First-principles data

O-precovered Ru(0001) (0.25 ML, hcp sites, 2×2), surface Ru atom (bonded to 9 Ru, and to Cl of the adsorbate; 1.2 Å below the adsorbate-free surface's top heavy atom; one of 2 alike) beside intact adsorbed MoO2Cl2, adsorbed at an areal density of 0.99/nm² by RPBE ΔSCF on r2SCAN+rVV10 geometries (remark: its lab check passed, but had no case like this; at best metastable, as a reacted form is lower) -> Ru 3d5/2 binding energy (referenced to the Fermi level, calibrated to one measured line) 279.73 eV, Ru 3d5/2 binding energy shift relative to the substrate peak -0.27 eV